## Se segregated to the coincidence interface between Cu(111) and Ru(0001), most stable site, one solute atom per 0.72 nm², matched at 13:12 surface cells, rotated by 16.1°, Ru strained by -2.7% and -2.7%
DFT (r2SCAN) results
remark: an idealized interface, with no sites tried inside the Ru
nearest Ru neighbour distance from the Se solute: 2.45 angstrom
nearest Cu neighbour distance from the Se solute: 2.46 angstrom
Q$_{Bader}$(Se solute): -0.46 e
V$_{Vor}$(Se solute): 13.1 Å3